First-principles data

cubic MgCuP (110) surface in F-43m, no. 216, 8.2 Å slab
functional: HSE
calculated band gap: 1.15 eV

tetragonal LaPtGa3 in I4mm, no. 107
functional: MACE-MPA-0 (machine-learned potential)
lowest optical phonon at the zone centre (negative if imaginary): 66.39 cm⁻¹

CaPdCuGa2 in I-4m2, (100) surface, 6.4 Å film
functional: r²SCAN
work function: 3.85 eV

PdCuZnAl, (110) film, about 11 Å thick, with Ga for the outermost Al
functional: GGA-PBEsol
remark: doubtful
density of states within about 0.2 eV of the Fermi level: 0.311 states/eV per atom

monoclinic LiInW2O8 in C2/c, no. 15, zinc at the lithium position, sublattice concentration 1/4
functional: r²SCAN+D3(BJ)-ATM+SOC
calculated widest gap near the Fermi level: 3.480 eV
calculated gap between filled and empty levels: 0.000 eV

monoclinic CaPb2SnS4 in P2/m, no. 10
functional: r²SCAN
remark: doubtful
mean electron effective mass: 0.14 m_e

MnPt3 in P63/mmc, Cr substituting for Mn, 16.7% Cr
functional: PBEsol+DMFT
largest lasting moment of a d shell in the paramagnet: 3.873 μB
largest instantaneous moment of a d shell: 3.990 μB

orthorhombic BaZnOS (100) surface in Pca2_1, no. 29, 15.6 Å slab
functional: GGA-PBEsol
calculated band gap: 1.88 eV
experiment: bulk BaZnOS (orthorhombic): band gap = 3.9 eV

Al2SeS2 in Cc
functional: HSE
mean electron effective mass: 0.39 m_e

triclinic ScZr4N in P-1, no. 2
functional: r²SCAN
density of states within about 0.4 eV of the Fermi level: 0.887 states/eV per atom

scheelite-type BaWO4 in I4_1/a, no. 88, lutetium at the barium position, sublattice concentration 1/4
functional: r²SCAN
remark: doubtful
net spin moment of the cell: 1 μB

chalcopyrite AgInS2 in I-42d, no. 122, arsenic at the indium position, sublattice concentration 1/10
functional: r²SCAN
substitution energy: 2.65 eV

monoclinic SrLa2InN in P2/m, no. 10, lead at the indium position, sublattice concentration 1/6
functional: MS-B86bl
density of states within about 0.4 eV of the Fermi level: 0.487 states/eV per atom

hexagonal Ti4SbN2S in P-6m2, no. 187
functional: r²SCAN+D3(BJ)
density of states within about 0.2 eV of the Fermi level: 0.469 states/eV per atom

tetragonal Nb3Cu2 in I4/mmm, no. 139, tungsten at the niobium position (next to 2 Cu and 12 Nb), sublattice concentration 1/15
functional: HSE
density of states within about 0.4 eV of the Fermi level: 0.389 states/eV per atom

Fe4Pt5Ni4 in I4/m
functional: EAM (force field)
volume: 12.2 Å³/atom